At the PBEsol level, Sc₄SiGe₃ in Cm, monoclinic (ordered, space group Imm2) shows a volume per atom of 18 A^3/atom. According to r2SCAN, Ga₄AuPt₃ in P4/mmm, tetragonal has a density ρ of 14.32 g/cm^3, an average nearest-neighbor distance of 2.702 Å, an a-axis lattice constant of 3.213 Å, a cell parameter along the c axis of 11.92 Å and a mean bond length between the Ga site and its 12 nearest neighbours of 2.842 Å.